PBEsol run on NaAuPb(110) surface in Fmmm, film thickness 7.3 Å finished: mean distance to the nearest neighbour = 2.944 Å, distance between the film's outermost nuclei = 7.286 Å, shortest distance between two atoms = 2.860 Å
PBE run on Na2ClF(110) surface in P4/mmm, film thickness 8.0 Å finished: mean distance to the nearest neighbour = 2.474 Å, distance between the film's outermost nuclei = 5.859 Å, shortest distance between two atoms = 2.269 Å
PBE run on HfNiSi2(100) surface in Pmn21, film thickness 3.9 Å finished: mean distance to the nearest neighbour = 2.411 Å, distance between the film's outermost nuclei = 2.330 Å, shortest distance between two atoms = 2.301 Å
PBE run on cobalt monoaluminide (CoAl) in Pmmn, (100)-oriented surface, film thickness 9.4 Å finished: mean distance to the nearest neighbour = 2.429 Å, distance between the film's outermost nuclei = 8.178 Å, shortest distance between two atoms = 2.386 Å